Relaxed structures from a DFT study of interstitial O in Ge4SeS3 (P-1)

They can include metastable forms and reference structures, such as a clean host or a free molecule. Learned potentials proposed many of the starting structures, and made any amorphous part.

A periodic cell (Ge32OS24Se8, charge -2), relaxed in r2SCAN+rVV10 with forces of up to 0.10 eV/Å left:
65
Lattice="2.3529 -11.3034 -0.0003 -11.5463 -0.0593 -0.0006 -3.515 2.8268 -10.6645" pbc="T T T"
Ge -1.215 -7.298 -9.536
Ge -7.994 -1.804 -9.522
Ge -10.3 -4.671 -9.374
Ge -13.745 -1.737 -9.36
Ge -11.413 0.965 -9.383
Ge -5.67 1.061 -9.411
Ge -6.902 -7.489 -9.345
Ge -4.534 -4.6 -9.29
S -10.375 -2.242 -9.238
S -8.052 0.617 -9.235
S -3.559 -7.809 -9.09
S -12.725 -4.947 -9.064
S -4.594 -2.155 -9.084
S -9.234 -7.973 -8.979
S -6.946 -5.049 -9.044
S -13.758 0.647 -8.936
S -10.659 0.392 -7.168
S -9.886 -4.848 -7.059
S -5.367 0.703 -7.109
Se -0.734 -7.654 -6.982
S -3.993 -5.01 -6.964
Se -7.532 -2.143 -7.001
Se -6.337 -7.877 -6.902
Se -1.672 -2.11 -6.917
Ge -10.624 -1.955 -6.843
Ge -5.042 -1.608 -6.752
Ge -8.362 0.861 -6.83
Ge -3.824 -7.442 -6.709
Ge -7.552 -4.669 -6.708
Ge -1.588 -4.641 -6.688
Ge -9.747 -7.588 -6.531
Ge -2.662 1.169 -6.493
O -10.176 -9.395 -5.858
Ge -4.105 -9.509 -3.969
Ge -7.676 -6.806 -4.005
Ge -1.856 -6.793 -4.007
Ge -11.085 -3.944 -3.988
Ge -5.316 -3.869 -3.991
Ge -8.877 -1.131 -4.009
Ge -3.115 -1.071 -3.977
Ge -9.987 -9.477 -3.927
S -7.498 -9.206 -3.753
Se -12.15 -0.765 -3.829
Se -6.366 -0.733 -3.761
Se -10.911 -6.479 -3.699
Se -5.166 -6.384 -3.723
S -8.722 -3.534 -3.676
S -2.958 -3.489 -3.664
S -1.713 -9.165 -3.611
S -9.285 -0.689 -1.653
S -4.624 -9.185 -1.604
S -8.069 -6.389 -1.599
S -2.282 -6.322 -1.606
S -5.8 -3.531 -1.625
S -0.036 -3.463 -1.627
S -3.474 -0.66 -1.579
Ge -7.05 -9.567 -1.402
Ge -8.187 -3.967 -1.298
Ge -2.402 -3.905 -1.312
Ge -11.673 -1.079 -1.343
Ge -1.236 -9.548 -1.164
S 1.127 -9.136 -1.184
Ge -4.646 -6.775 -1.236
Ge -5.85 -1.113 -1.239
Ge -10.441 -6.802 -1.127

A periodic cell (Ge32OS24Se8), relaxed in r2SCAN+rVV10 with forces of up to 0.26 eV/Å left:
65
Lattice="2.3529 -11.3034 -0.0003 -11.5463 -0.0593 -0.0006 -3.515 2.8268 -10.6645" pbc="T T T"
Ge -4.819 -4.387 -9.956
Ge -2.382 -1.636 -9.601
Ge -6.835 -7.438 -9.453
Ge -1.071 -7.5 -9.41
Ge -7.997 -1.801 -9.391
Ge -10.167 -4.695 -9.302
Ge -11.443 0.965 -9.328
Ge -5.657 0.997 -9.336
S -3.407 -7.866 -9.073
S -12.638 -5.091 -9.106
S -7.042 -5.02 -9.132
S -10.372 -2.29 -9.05
S -4.725 -2.066 -9.105
S -9.181 -7.927 -9.031
S -8.048 0.61 -9.034
S -13.858 0.659 -9.032
S -4.096 -5.016 -7.139
Ge -1.965 -4.413 -7.119
S -9.699 -5.094 -6.951
Se -1.78 -2.07 -6.966
S -10.892 0.54 -6.973
Se -0.508 -7.859 -6.887
Se -6.309 -7.803 -6.931
Se -7.541 -2.165 -6.882
S -5.156 0.621 -6.945
Ge -3.819 -7.385 -6.733
Ge -7.334 -4.693 -6.714
Ge -10.738 -1.869 -6.691
Ge -5.026 -1.792 -6.681
Ge -8.515 0.961 -6.663
Ge -9.515 -7.492 -6.649
Ge -2.787 0.937 -6.617
O -1.102 -5.074 -5.743
Ge -1.673 -6.567 -4.668
Ge -3.96 -9.55 -3.979
Ge -9.869 -9.57 -3.926
Ge -7.609 -6.8 -3.944
Ge -11.056 -3.889 -3.946
Ge -5.296 -3.89 -3.868
Ge -8.832 -1.166 -3.902
Ge -3.135 -1.111 -3.848
S -1.615 -9.35 -3.72
S -7.476 -9.209 -3.653
Se -10.85 -6.402 -3.746
Se -5.114 -6.41 -3.667
Se -12.148 -0.788 -3.692
Se -6.337 -0.783 -3.685
S -8.654 -3.552 -3.603
S -2.949 -3.527 -3.516
S -4.531 -9.217 -1.595
S 1.188 -9.156 -1.572
S -8.07 -6.385 -1.571
S -2.305 -6.311 -1.477
S -5.801 -3.554 -1.502
S -0.011 -3.496 -1.489
S -9.227 -0.728 -1.549
S -3.474 -0.695 -1.489
Ge -1.24 -9.549 -1.42
Ge -6.925 -9.602 -1.316
Ge -10.448 -6.81 -1.301
Ge -8.183 -3.97 -1.271
Ge -4.643 -6.802 -1.184
Ge -2.433 -3.912 -1.175
Ge -11.61 -1.14 -1.216
Ge -5.854 -1.128 -1.187

A periodic cell (Ge32OS24Se8, charge -1, atomic moments summing to 0.7 μB), relaxed in r2SCAN+rVV10 with forces of up to 0.26 eV/Å left:
65
Lattice="2.3529 -11.3034 -0.0003 -11.5463 -0.0593 -0.0006 -3.515 2.8268 -10.6645" pbc="T T T"
O -8.647 -3.638 -10.508
Ge -10.21 -4.528 -9.588
Ge -8.152 -1.832 -9.648
Ge -1.147 -7.269 -9.411
Ge -2.242 -1.763 -9.353
Ge -5.838 1.104 -9.355
Ge -6.735 -7.529 -9.319
Ge -4.407 -4.687 -9.256
Ge -11.454 1.005 -9.305
S -9.174 -7.886 -9.083
S -3.508 -7.781 -9.061
S -4.605 -2.222 -9.069
S -10.531 -2.132 -9.069
S -13.866 0.615 -9.062
S -12.871 -4.984 -9.044
S -8.184 0.839 -9.041
S -6.727 -5.144 -8.934
S -9.693 -5.023 -7.087
Se -7.55 -2.176 -7.039
S -5.217 0.655 -7.016
Se -0.588 -7.727 -6.939
S -3.975 -4.999 -6.896
Se -1.776 -2.097 -6.86
S -10.967 0.623 -6.949
Se -6.366 -7.81 -6.835
Ge -9.601 -7.384 -6.754
Ge -3.847 -7.412 -6.66
Ge -7.363 -4.659 -6.653
Ge -1.591 -4.639 -6.701
Ge -10.797 -1.788 -6.71
Ge -5.085 -1.761 -6.74
Ge -8.571 0.962 -6.696
Ge -2.839 1.045 -6.723
Ge -4.118 -9.555 -4.004
Ge -9.944 -9.541 -3.967
Ge -7.776 -6.76 -4.002
Ge -1.888 -6.758 -3.967
Se -5.264 -6.345 -3.978
Ge -11.1 -3.872 -3.955
Ge -5.329 -3.812 -3.993
Ge -8.867 -1.119 -3.959
Ge -3.099 -1.104 -3.946
S -7.575 -9.16 -3.664
S -1.755 -9.163 -3.653
Se -10.951 -6.398 -3.727
Se -12.143 -0.754 -3.702
Se -6.353 -0.755 -3.696
S -8.727 -3.513 -3.628
S -2.952 -3.507 -3.627
S -4.613 -9.242 -1.593
S 1.152 -9.13 -1.578
S -2.224 -6.355 -1.555
S -8.066 -6.338 -1.591
S -5.804 -3.545 -1.576
S -0.037 -3.47 -1.572
S -9.276 -0.668 -1.578
S -3.481 -0.674 -1.561
Ge -4.537 -6.885 -1.528
Ge -7.053 -9.561 -1.301
Ge -1.235 -9.552 -1.266
Ge -8.193 -3.924 -1.256
Ge -2.416 -3.896 -1.256
Ge -10.443 -6.768 -1.204
Ge -11.645 -1.111 -1.199
Ge -5.846 -1.122 -1.173

A periodic cell (Ge32OS24Se8), relaxed in r2SCAN+rVV10 with forces of up to 0.29 eV/Å left:
65
Lattice="2.3529 -11.3034 -0.0003 -11.5463 -0.0593 -0.0006 -3.515 2.8268 -10.6645" pbc="T T T"
Ge -12.61 -7.47 -9.617
Ge -5.737 1.04 -9.46
Ge -6.825 -7.435 -9.351
Ge -10.295 -4.629 -9.431
Ge -2.243 -1.784 -9.378
Ge -8.074 -1.732 -9.441
Ge -11.473 1.01 -9.428
Ge -4.487 -4.641 -9.288
S -9.215 -7.865 -9.161
S -3.44 -7.85 -9.242
S -12.673 -5.051 -9.204
S -13.87 0.584 -9.159
S -6.878 -5.002 -9.095
S -10.438 -2.204 -9.12
S -4.622 -2.232 -9.108
S -8.135 0.684 -9.107
Se -0.619 -7.759 -7.131
S -9.765 -5.051 -7.077
S -10.98 0.628 -7.072
S -5.184 0.659 -7.11
S -3.987 -4.963 -6.961
Se -7.553 -2.121 -6.97
Se -6.42 -7.748 -6.904
Se -1.786 -2.069 -6.921
Ge -9.631 -7.461 -6.797
Ge -5.042 -1.729 -6.757
Ge -2.812 1.033 -6.796
Ge -7.412 -4.654 -6.743
Ge -10.841 -1.768 -6.749
Ge -8.616 1.061 -6.726
Ge -1.659 -4.713 -6.44
Ge -3.686 -7.266 -6.261
O -2.482 -6.223 -4.967
Ge -9.935 -9.542 -3.987
Ge -4.16 -9.475 -4.007
Ge -7.748 -6.789 -4.025
Ge -11.163 -3.903 -3.984
Ge -5.401 -3.794 -4.042
Ge -8.904 -1.108 -4.017
Ge -3.131 -1.018 -4.005
Se -5.274 -6.339 -3.791
S -3.014 -3.423 -3.755
Se -12.154 -0.769 -3.806
Se -6.377 -0.692 -3.775
S -7.546 -9.182 -3.737
S -1.77 -9.199 -3.669
S -8.79 -3.527 -3.701
Ge -1.623 -6.989 -3.606
Se -10.912 -6.425 -3.646
S -4.648 -9.136 -1.654
S -5.855 -3.491 -1.66
S 1.303 -9.251 -1.558
S -8.001 -6.352 -1.601
S -2.384 -6.292 -1.603
S -0.108 -3.475 -1.642
S -3.451 -0.795 -1.584
S -9.282 -0.682 -1.642
Ge -7.044 -9.567 -1.369
Ge -2.497 -3.787 -1.393
Ge -4.794 -6.753 -1.306
Ge -8.229 -3.933 -1.334
Ge -11.653 -1.108 -1.301
Ge -5.859 -1.084 -1.265
Ge -0.957 -9.809 -0.767
Ge -10.225 -6.952 -0.847

A periodic cell (Ge32OS24Se8), relaxed in r2SCAN+rVV10 with forces of up to 0.29 eV/Å left:
65
Lattice="2.3529 -11.3034 -0.0003 -11.5463 -0.0593 -0.0006 -3.515 2.8268 -10.6645" pbc="T T T"
Ge -12.533 -7.34 -9.683
Ge -10.371 -4.672 -9.569
Ge -8.124 -1.753 -9.406
Ge -2.257 -1.734 -9.365
Ge -6.804 -7.499 -9.285
Ge -4.516 -4.628 -9.292
Ge -11.422 0.992 -9.259
Ge -5.735 1.133 -9.348
S -3.583 -7.803 -9.089
S -12.743 -4.979 -9.072
S -4.638 -2.186 -9.059
S -10.468 -2.088 -9.091
S -8.124 0.657 -9.059
S -9.156 -7.923 -8.955
S -6.89 -5.061 -9.025
S -13.844 0.615 -9.045
Se -0.578 -7.731 -6.97
S -9.773 -5.068 -7.03
S -3.977 -5.025 -6.955
S -5.194 0.678 -6.991
Se -7.556 -2.165 -6.911
Se -1.767 -2.109 -6.884
S -10.948 0.604 -6.914
Se -6.328 -7.82 -6.804
Ge -3.791 -7.443 -6.746
Ge -7.449 -4.705 -6.684
Ge -1.594 -4.649 -6.702
Ge -10.791 -1.815 -6.738
Ge -5.036 -1.736 -6.714
Ge -8.567 0.959 -6.683
Ge -2.811 1.091 -6.694
Ge -9.652 -7.424 -6.625
Ge -4.063 -9.567 -4.095
Ge -8.762 -1.228 -4.144
Ge -1.93 -6.738 -3.974
Ge -11.08 -3.89 -3.97
Ge -5.302 -3.851 -3.967
Ge -3.094 -1.097 -3.966
Ge -10.032 -9.542 -3.919
Ge -7.731 -6.651 -3.885
Se -10.981 -6.4 -3.675
Se -5.216 -6.378 -3.692
S -8.684 -3.576 -3.653
Se -6.302 -0.771 -3.732
Se -12.138 -0.742 -3.7
S -7.599 -9.125 -3.644
S -1.76 -9.138 -3.641
S -2.931 -3.493 -3.646
Ge -6.769 -9.805 -1.658
S -4.604 -9.193 -1.645
S 1.076 -9.12 -1.554
S -2.342 -6.307 -1.574
S -5.771 -3.536 -1.575
S -0.022 -3.472 -1.583
S -9.22 -0.746 -1.641
S -3.466 -0.67 -1.569
S -8.108 -6.294 -1.507
Ge -8.175 -3.885 -1.25
Ge -2.426 -3.884 -1.278
Ge -1.275 -9.561 -1.235
Ge -4.702 -6.701 -1.211
Ge 1.048 -6.683 -1.158
Ge -11.654 -1.132 -1.218
Ge -5.821 -1.125 -1.186
O -7.594 -9.159 -0.25

A periodic cell (Ge32OS24Se8, charge -1, atomic moments summing to 0.7 μB), relaxed in r2SCAN+rVV10 with forces of up to 0.13 eV/Å left:
65
Lattice="2.3529 -11.3034 -0.0003 -11.5463 -0.0593 -0.0006 -3.515 2.8268 -10.6645" pbc="T T T"
Ge -1.134 -7.355 -9.45
Ge -7.992 -1.803 -9.513
Ge -6.918 -7.463 -9.383
Ge -10.287 -4.678 -9.352
Ge -13.773 -1.731 -9.389
Ge -11.443 1 -9.414
Ge -5.657 1.057 -9.388
Ge -4.562 -4.581 -9.324
S -10.375 -2.241 -9.229
S -8.047 0.622 -9.223
S -3.505 -7.805 -9.115
S -12.716 -4.998 -9.09
S -6.968 -5.028 -9.063
S -4.621 -2.142 -9.097
S -9.233 -7.943 -8.988
S -13.784 0.64 -8.97
S -10.742 0.457 -7.168
S -5.337 0.713 -7.073
S -4.015 -4.989 -7
S -9.883 -4.869 -7.029
Se -7.534 -2.143 -6.996
Se -6.344 -7.861 -6.939
Se -0.694 -7.684 -6.95
Se -1.69 -2.104 -6.944
Ge -10.66 -1.904 -6.853
Ge -5.046 -1.622 -6.756
Ge -8.423 0.888 -6.835
Ge -3.852 -7.415 -6.74
Ge -7.538 -4.667 -6.716
Ge -1.619 -4.622 -6.719
Ge -9.736 -7.55 -6.46
Ge -2.694 1.146 -6.453
O -10.258 -9.319 -5.558
Ge -4.09 -9.533 -4.022
Ge -7.724 -6.766 -3.975
Ge -1.891 -6.772 -4.011
Ge -11.056 -3.946 -4.023
Ge -5.345 -3.859 -4.006
Ge -8.827 -1.153 -4.023
Ge -3.133 -1.073 -3.974
Ge -9.811 -9.664 -3.807
Se -5.212 -6.386 -3.759
Se -12.115 -0.827 -3.818
Se -6.323 -0.749 -3.764
S -7.501 -9.198 -3.718
Se -10.934 -6.474 -3.707
S -8.694 -3.553 -3.686
S -2.973 -3.477 -3.69
S -1.722 -9.153 -3.639
S -4.621 -9.183 -1.643
S -8.076 -6.378 -1.585
S -2.317 -6.308 -1.629
S -5.789 -3.535 -1.624
S -0.022 -3.494 -1.643
S -9.226 -0.729 -1.644
S -3.443 -0.663 -1.585
S 1.112 -9.108 -1.35
Ge -6.99 -9.616 -1.323
Ge -4.683 -6.764 -1.271
Ge -8.172 -3.948 -1.289
Ge -2.415 -3.892 -1.335
Ge -11.601 -1.149 -1.283
Ge -1.261 -9.558 -1.209
Ge -5.827 -1.12 -1.227
Ge -10.445 -6.759 -1.15

A periodic cell (Ge32OS24Se8, charge -2), relaxed in r2SCAN+rVV10 with forces of up to 0.26 eV/Å left:
65
Lattice="2.3529 -11.3034 -0.0003 -11.5463 -0.0593 -0.0006 -3.515 2.8268 -10.6645" pbc="T T T"
O -10.809 -6.553 -10.181
Ge -12.47 -7.348 -9.573
Ge -10.39 -4.746 -9.527
Ge -6.656 -7.556 -9.351
Ge -2.227 -1.793 -9.367
Ge -8.196 -1.678 -9.402
Ge -5.833 1.163 -9.358
Ge -4.458 -4.645 -9.299
Ge -11.302 0.819 -9.275
S -6.847 -5.059 -9.104
S -4.624 -2.207 -9.082
S -13.793 0.559 -9.092
S -8.941 -8.112 -8.958
S -3.645 -7.796 -9.03
S -12.814 -4.947 -9.002
S -10.525 -1.995 -9.027
S -8.187 0.705 -8.971
S -9.734 -5.144 -7.132
Se -0.477 -7.77 -7.024
S -5.175 0.663 -7.04
S -4.018 -5.004 -6.92
Se -7.573 -2.142 -6.949
Se -1.796 -2.106 -6.854
S -11.015 0.58 -6.897
Se -6.324 -7.724 -6.843
Ge -7.409 -4.679 -6.778
Ge -2.785 1.026 -6.761
Ge -9.52 -7.504 -6.718
Ge -3.804 -7.43 -6.705
Ge -1.645 -4.632 -6.654
Ge -10.803 -1.828 -6.686
Ge -5.06 -1.734 -6.747
Ge -8.696 1.071 -6.443
Ge -9.924 -9.568 -4.122
S -7.574 -9.194 -4.128
Ge -7.665 -6.788 -4.132
Ge -1.89 -6.741 -3.973
Ge -3.113 -1.102 -3.955
Ge -4.123 -9.495 -3.889
Ge -11.12 -3.888 -3.924
Ge -5.331 -3.909 -3.945
Ge -8.926 -1.078 -3.885
S -1.731 -9.143 -3.682
Se -10.928 -6.418 -3.725
Se -5.163 -6.421 -3.675
Se -12.157 -0.79 -3.723
Se -6.394 -0.73 -3.716
S -8.758 -3.49 -3.629
S -2.97 -3.497 -3.624
S 1.291 -9.167 -1.665
S -8.07 -6.367 -1.655
S -2.267 -6.31 -1.585
S -5.823 -3.522 -1.584
S -0.047 -3.491 -1.559
S -3.497 -0.647 -1.578
S -4.496 -9.22 -1.522
S -9.29 -0.659 -1.529
Ge -7.033 -9.473 -1.449
Ge -1.149 -9.525 -1.319
Ge -8.207 -3.962 -1.287
Ge -2.423 -3.909 -1.256
Ge -10.399 -6.822 -1.242
Ge -5.883 -1.088 -1.223
Ge -0.108 -1.044 -1.189
Ge -4.619 -6.814 -1.149

A periodic cell (Ge32OS24Se8, charge -2), relaxed in r2SCAN+rVV10 with forces of up to 0.11 eV/Å left:
65
Lattice="2.3529 -11.3034 -0.0003 -11.5463 -0.0593 -0.0006 -3.515 2.8268 -10.6645" pbc="T T T"
Ge -8.027 -1.773 -9.455
Ge -6.867 -7.389 -9.444
Ge -10.255 -4.632 -9.373
Ge -2.307 -1.724 -9.441
Ge -5.7 1.01 -9.39
Ge -1.079 -7.394 -9.316
Ge -4.516 -4.614 -9.342
S -9.199 -7.65 -9.239
S -14.141 0.541 -9.237
S -3.471 -7.834 -9.125
S -12.678 -5.014 -9.112
S -6.892 -4.985 -9.079
S -10.384 -2.195 -9.149
S -4.657 -2.218 -9.093
S -8.114 0.622 -9.14
Ge -11.609 1.098 -8.868
O -12.488 1.807 -7.351
S -9.806 -4.962 -7.058
S -5.292 0.649 -7.084
Se -6.388 -7.846 -6.959
S -3.967 -5.018 -7.008
Se -1.695 -2.043 -6.963
Se -7.56 -2.136 -6.939
Ge -9.683 -7.675 -6.809
Se -0.77 -7.625 -6.82
Ge -3.867 -7.433 -6.758
Ge -2.638 1.114 -6.798
Ge -7.488 -4.688 -6.723
Ge -1.594 -4.578 -6.747
Ge -10.587 -2.041 -6.737
Ge -5.03 -1.672 -6.748
Ge -8.22 0.889 -6.722
S -10.442 0.266 -6.648
Ge -9.842 -9.593 -4.012
Ge -4.169 -9.489 -4.003
Ge -7.711 -6.822 -3.992
Ge -1.929 -6.722 -3.99
Ge -11.092 -3.903 -4.028
Ge -5.355 -3.834 -3.994
Ge -3.099 -1.047 -4.003
Ge -8.903 -1.13 -3.923
Se -5.213 -6.362 -3.752
S -1.789 -9.12 -3.682
Se -10.972 -6.419 -3.736
S -8.719 -3.554 -3.66
S -2.98 -3.459 -3.693
Se -12.139 -0.786 -3.693
Se -6.373 -0.71 -3.745
S -7.496 -9.21 -3.607
S 1.149 -9.156 -1.649
S -4.608 -9.14 -1.612
S -8.104 -6.35 -1.606
S -2.339 -6.283 -1.608
S -5.813 -3.502 -1.626
S -0.045 -3.513 -1.647
S -9.227 -0.731 -1.551
S -3.531 -0.631 -1.615
Ge -1.244 -9.521 -1.324
Ge -4.704 -6.728 -1.253
Ge -8.214 -3.935 -1.299
Ge -2.431 -3.866 -1.335
Ge -6.974 -9.605 -1.218
Ge -10.467 -6.806 -1.24
Ge -11.6 -1.169 -1.162
Ge -5.889 -1.07 -1.243

A periodic cell (Ge32OS24Se8), relaxed in r2SCAN+rVV10 with forces of up to 0.30 eV/Å left:
65
Lattice="2.3529 -11.3034 -0.0003 -11.5463 -0.0593 -0.0006 -3.515 2.8268 -10.6645" pbc="T T T"
O -3.934 -4.986 -10.344
Ge -1.07 -7.444 -9.511
Ge -8.084 -1.737 -9.478
Ge -6.837 -7.472 -9.438
Ge -10.273 -4.609 -9.442
Ge -2.27 -1.718 -9.442
Ge -11.487 1.023 -9.377
Ge -5.738 1.031 -9.391
S -9.201 -7.862 -9.078
S -3.456 -7.867 -9.143
S -12.626 -5.06 -9.118
S -10.438 -2.197 -9.097
S -13.898 0.615 -9.075
S -8.144 0.675 -9.083
S -6.939 -4.974 -9.011
Ge -4.787 -4.335 -8.958
S -4.701 -2.092 -8.996
Se -6.341 -7.79 -6.955
Se -0.577 -7.764 -6.992
S -9.795 -5.028 -7.03
S -3.951 -5.032 -6.986
Se -1.774 -2.124 -6.962
S -10.982 0.62 -7.012
S -5.237 0.729 -6.993
Se -7.618 -2.091 -6.928
Ge -3.823 -7.517 -6.767
Ge -9.631 -7.424 -6.671
Ge -1.517 -4.619 -6.741
Ge -10.817 -1.777 -6.697
Ge -8.615 0.985 -6.693
Ge -2.834 1.034 -6.684
Ge -7.497 -4.6 -6.56
Ge -5.165 -1.618 -6.49
Ge -9.972 -9.511 -3.951
Ge -4.141 -9.467 -3.987
Ge -1.87 -6.731 -4.046
Ge -11.081 -3.986 -3.976
Ge -5.327 -3.829 -3.982
Ge -8.897 -1.156 -3.953
Ge -3.109 -1.069 -3.961
Ge -7.759 -6.716 -3.885
Se -5.204 -6.347 -3.863
Se -12.152 -0.756 -3.778
Se -6.383 -0.703 -3.755
S -7.589 -9.143 -3.706
S -1.789 -9.124 -3.7
Se -10.955 -6.452 -3.679
S -8.705 -3.562 -3.662
S -2.947 -3.475 -3.744
S -2.372 -6.266 -1.708
S 1.135 -9.234 -1.588
S -4.673 -9.111 -1.643
S -7.917 -6.379 -1.552
S -5.768 -3.513 -1.605
S -0.044 -3.497 -1.617
S -9.285 -0.686 -1.61
S -3.478 -0.746 -1.601
Ge -7.053 -9.546 -1.375
Ge -4.743 -6.67 -1.381
Ge -2.453 -3.882 -1.401
Ge -1.266 -9.56 -1.255
Ge -8.153 -4.032 -1.299
Ge -11.662 -1.148 -1.295
Ge -5.824 -1.117 -1.263
Ge 0.929 -6.909 -0.823

A periodic cell (Ge32OS24Se8, charge -2), relaxed in r2SCAN+rVV10 with forces of up to 0.18 eV/Å left:
65
Lattice="2.3529 -11.3034 -0.0003 -11.5463 -0.0593 -0.0006 -3.515 2.8268 -10.6645" pbc="T T T"
Ge -2.403 -1.583 -9.519
Ge -12.571 -7.452 -9.409
Ge -6.791 -7.539 -9.413
Ge -10.265 -4.619 -9.38
Ge -4.501 -4.61 -9.392
Ge -8.025 -1.781 -9.392
Ge -5.672 0.98 -9.308
Ge -11.687 0.836 -9.181
S -2.761 0.82 -9.165
S -9.163 -8.005 -9.079
S -3.395 -7.874 -9.081
S -6.866 -5.066 -9.081
S -12.653 -5.002 -9.084
S -10.356 -2.227 -9.012
S -4.702 -2.212 -9.041
S -8.173 0.611 -9.005
S -9.688 -5.11 -7.032
S -3.935 -5.008 -7.029
Se -1.77 -1.992 -7.007
Se -6.282 -7.84 -6.894
Se -0.561 -7.716 -6.903
Se -7.55 -2.202 -6.889
S -5.252 0.64 -6.897
Ge -2.873 1.032 -6.767
Ge -9.561 -7.507 -6.727
Ge -3.781 -7.41 -6.713
Ge -7.33 -4.734 -6.717
Ge -1.584 -4.515 -6.739
Ge -5.048 -1.775 -6.631
S -10.76 0.581 -6.611
Ge -8.445 0.924 -6.572
Ge -10.786 -1.779 -6.546
Ge -9.822 -9.575 -4.067
Ge -5.287 -3.862 -3.953
Ge -3.094 -1.048 -3.953
Ge -4.139 -9.556 -3.885
Ge -7.655 -6.768 -3.928
Ge -1.872 -6.741 -3.897
Ge -10.99 -3.874 -3.878
Ge -8.852 -1.117 -3.93
Se -5.12 -6.4 -3.775
Se -12.118 -0.801 -3.832
S -7.477 -9.174 -3.723
Se -10.895 -6.407 -3.708
S -2.905 -3.475 -3.726
S -1.748 -9.145 -3.623
S -8.669 -3.462 -3.461
Se -6.374 -0.748 -3.548
S -9.47 -0.512 -1.688
S 1.229 -9.159 -1.64
S -7.942 -6.568 -1.592
S -2.297 -6.275 -1.563
S -5.608 -3.647 -1.589
S -0.063 -3.424 -1.564
S -3.267 -0.661 -1.64
S -4.651 -9.151 -1.549
Ge -1.129 -9.644 -1.305
Ge -7.113 -9.439 -1.346
Ge -4.685 -6.735 -1.263
Ge -2.449 -3.828 -1.347
Ge -0.227 -0.943 -1.326
Ge -10.273 -6.832 -1.245
Ge -8.001 -3.856 -1.024
Ge -5.931 -1.252 -0.945
O -7.559 -2.046 -0.319

A periodic cell (Ge32OS24Se8, charge -2), relaxed in r2SCAN+rVV10 with forces of up to 0.22 eV/Å left:
65
Lattice="2.3529 -11.3034 -0.0003 -11.5463 -0.0593 -0.0006 -3.515 2.8268 -10.6645" pbc="T T T"
O -8.542 -3.728 -10.137
Ge -8.163 -1.888 -9.564
Ge -10.175 -4.543 -9.503
Ge -6.711 -7.598 -9.356
Ge -1.206 -7.252 -9.439
Ge -2.237 -1.767 -9.355
Ge -5.875 1.143 -9.375
Ge -4.358 -4.691 -9.299
Ge -11.453 0.981 -9.31
S -9.178 -7.904 -9.112
S -3.552 -7.755 -9.061
S -4.612 -2.208 -9.096
S -13.869 0.611 -9.075
S -12.919 -4.974 -9.042
S -10.578 -2.116 -9.029
S -8.215 0.864 -9.027
S -6.639 -5.23 -8.935
S -9.656 -5.04 -7.08
Se -0.601 -7.721 -6.978
Se -7.551 -2.205 -7.03
S -5.234 0.67 -7.038
Se -6.417 -7.83 -6.864
S -4.003 -4.94 -6.933
S -10.996 0.642 -6.938
Ge -9.614 -7.42 -6.779
Se -1.815 -2.086 -6.85
Ge -5.08 -1.742 -6.766
Ge -7.302 -4.703 -6.685
Ge -1.621 -4.635 -6.706
Ge -10.848 -1.767 -6.684
Ge -8.589 0.958 -6.688
Ge -2.864 1.06 -6.742
Ge -3.931 -7.342 -6.576
Se -5.137 -6.413 -4.141
Ge -5.277 -3.89 -4.077
Ge -9.928 -9.532 -3.976
Ge -7.658 -6.78 -4.048
Ge -11.056 -3.893 -3.978
Ge -8.866 -1.142 -3.952
Ge -3.106 -1.112 -3.952
Ge -4.195 -9.475 -3.917
Ge -1.925 -6.702 -3.889
Se -10.921 -6.412 -3.758
S -7.562 -9.183 -3.665
Se -12.155 -0.748 -3.701
Se -6.371 -0.721 -3.724
S -1.814 -9.115 -3.644
S -8.688 -3.54 -3.638
S -2.923 -3.505 -3.634
S -4.668 -9.146 -1.563
S 1.132 -9.12 -1.597
S -7.946 -6.374 -1.617
S -5.772 -3.55 -1.638
S -0.001 -3.48 -1.596
S -9.268 -0.7 -1.577
S -3.504 -0.655 -1.58
S -2.234 -6.342 -1.532
Ge -4.75 -6.665 -1.403
Ge -7.043 -9.571 -1.273
Ge -1.271 -9.523 -1.277
Ge -10.378 -6.764 -1.252
Ge -8.126 -3.963 -1.278
Ge -2.38 -3.93 -1.246
Ge -11.627 -1.138 -1.207
Ge -5.864 -1.137 -1.239
